Computed values

SiO2(101) surface (α-cristobalite) bearing 4.9 OH/nm² as single silanols, reaction O-Ta(NMe2)4* + H → O-Ta(NMe2)3* + HNMe2 (ligand's removal by a hydrogen atom; following O-H* + Ta(NMe2)5 → O-Ta(NMe2)4* + HNMe2; the grafted Ta is bonded to one O of the surface), in-plane supercell area 1.63 nm²
functional: RPBE//r²SCAN+rVV10
remark: not checked against measurements; other bonds change too
energy change on going from the separated reactants to the separated products: -1.89 eV
reaction energy from separated reactants to adsorbed products, before desorption: -1.67 eV
desorption energy of the gaseous product: -0.23 eV

cyclo[C(CC)CHCHC(CH2)CHCH]* + * → cyclo[C(CC)CHCHC(CH)CHCH]* + H* over Ru(0001)
functional: rev-vdW-DF2
TS C···H distance (bond cleavage): 1.64 Å
abs(ν_imag) at the TS, rigid slab: 844 cm-1
net atomic Bader charges summed over the adsorbate in the transition state: -1.32 e
ZPE correction to the forward barrier: -0.14 eV